At the r2SCAN meta-GGA level, CrPd14Au (P4/mmm) shows an electronic density of states N(EF) with SO coupling of 1.45 per eV per atom.